First-principles data

DFT (PBE) gives zinc silicon nitride (R-3m) (+0.8% biaxial strain in the (0001) plane) a directional harmonic mean hole mass ⟨1/mh*⟩⁻¹ of 0.683 m_e, an energy relative to the unstrained structure of 1.965 meV/atom and a mean in-plane stress (negative in compression) of 4.609 GPa.
MS2 gives GaAlP2 (P-4m2) a directional harmonic mean hole mass ⟨1/mh*⟩⁻¹ of 0.309 m_e.
GLLB-SC gives wurtzite boron nitride a directional harmonic mean hole mass ⟨1/mh*⟩⁻¹ of 1.010 m_e.
DFT (PBEsol) gives CuAu-ordered Ga2AsP a directional harmonic mean hole mass ⟨1/mh*⟩⁻¹ of 0.142 m_e, an arithmetic mean of the Voigt and Reuss shear moduli of 48.09 GPa, a Young's modulus E in the Hill approximation of 119.4 GPa, a largest normal-mode wavenumber at the simulation cell's Brillouin-zone center of 343.5 cm-1, a mixing energy relative to GaAs and GaP in the F-43m structure of 8.334 meV/atom and a Poisson's ratio (Voigt–Reuss–Hill average) of 0.241.
revTPSS predicts that cubic cadmium(II) telluride (-2% uniaxial strain along [111]) has a directional harmonic mean hole mass ⟨1/mh*⟩⁻¹ of 0.190 m_e, an energy relative to the unstrained structure of 2.079 meV/atom and a uniaxial stress σ (positive in tension) of -0.923 GPa. As measured, unstrained CdTe (F-43m) has a hole mass of 0.72 m_e.
rev-vdW-DF2 predicts that rock-salt CaO (Fm-3m) (+1.6% uniaxial strain along [111]) has a directional harmonic mean hole mass ⟨1/mh*⟩⁻¹ of 0.841 m_e, an energy relative to the unstrained structure of 2.130 meV/atom and a uniaxial stress σ (positive in tension) of 3.072 GPa.
PBE+D3(BJ) gives cubic boron monoarsenide (F-43m) (+1.5% biaxial strain in the (001) plane) a directional harmonic mean hole mass ⟨1/mh*⟩⁻¹ of 0.225 m_e, an energy relative to the unstrained structure of 5.708 meV/atom and a mean in-plane stress (negative in compression) of 4.367 GPa.
DFT (PBE) gives BPSe4 (I-4) a directional harmonic mean hole mass ⟨1/mh*⟩⁻¹ of 0.388 m_e.
DFT (PBEsol) gives ScYN2 (R3m) (remark: doubtful) a directional harmonic mean hole mass ⟨1/mh*⟩⁻¹ of 1.551 m_e.
GLLB-SC gives zinc blende beryllium monosulfide (F-43m) a directional harmonic mean hole mass ⟨1/mh*⟩⁻¹ of 0.493 m_e.
r2SCAN meta-GGA predicts that potassium tetrafluoropalladate(II) (P4/mmm) (remark: doubtful) has a directional harmonic mean hole mass ⟨1/mh*⟩⁻¹ of 1.483 m_e.
TPSS predicts that rubidium dichloroiodate (R-3m) has a directional harmonic mean hole mass ⟨1/mh*⟩⁻¹ of 1.382 m_e.
DFT-LDA predicts that trilithium antimonide (Fm-3m) has a directional harmonic mean hole mass ⟨1/mh*⟩⁻¹ of 0.274 m_e.
r2SCAN meta-GGA predicts that rock salt NaCl has a directional harmonic mean hole mass ⟨1/mh*⟩⁻¹ of 1.322 m_e.
DFT (PBEsol) predicts that SrMg2N2 (P-3m1) (-0.8% biaxial strain in the (0001) plane) has a directional harmonic mean hole mass ⟨1/mh*⟩⁻¹ of 0.485 m_e, an arithmetic mean of the Voigt and Reuss shear moduli of 75.47 GPa, a Young's modulus E in the Hill approximation of 182.5 GPa, an elastic constant C11 of 203.8 GPa and an elastic constant C12 of 60.04 GPa.
MS2 predicts that rutile SnO2 (P42/mnm) (-1.5% biaxial strain in the (001) plane) has a directional harmonic mean hole mass ⟨1/mh*⟩⁻¹ of 1.404 m_e.
DFT-LDA gives Na4Mg3ZnAs4 (I-42m) (remark: doubtful) a directional harmonic mean hole mass ⟨1/mh*⟩⁻¹ of 0.220 m_e.
DFT (PBEsol) predicts that rock salt calcium monosulfide (Fm-3m) has a directional harmonic mean hole mass ⟨1/mh*⟩⁻¹ of 0.479 m_e.
MS2 gives calcite-type magnesium carbonate a directional harmonic mean hole mass ⟨1/mh*⟩⁻¹ of 3.155 m_e.
DFT-LDA gives cubic zinc monoselenide a directional harmonic mean hole mass ⟨1/mh*⟩⁻¹ of 0.200 m_e. As measured, it has a hole mass of 0.6 m_e (density-of-states).
MS2 gives AlB2N3 (I-4m2) (-1.6% biaxial strain in the (001) plane) (remark: doubtful) a directional harmonic mean hole mass ⟨1/mh*⟩⁻¹ of 0.773 m_e.
DFT (PBE) predicts that MgAl2O4 spinel (Fd-3m) has a directional harmonic mean hole mass ⟨1/mh*⟩⁻¹ of 2.734 m_e.
DFT (PBEsol) gives zinc blende indium monophosphide (at 3 GPa) a directional harmonic mean hole mass ⟨1/mh*⟩⁻¹ of 0.140 m_e. Measurements on InP (F-43m) at ambient pressure find a hole mass of 0.6 m_e (300 K).
PBEsol+D3(BJ) predicts that B2SbP (P-4m2) has a directional harmonic mean hole mass ⟨1/mh*⟩⁻¹ of 0.239 m_e.